Calculated properties

- cubic CaO (100) covered by orthorhombic CaAg (111): r²SCAN+rVV10 shortest distance across 2.36 Å, interface dipole 1.79 eV
- rock-salt LiH (100) covered by trigonal Pr<sub>2</sub>O<sub>3</sub> (0001): r²SCAN+rVV10 work of separation 0.661 J/m², shortest distance across 1.95 Å, interface dipole -0.232 eV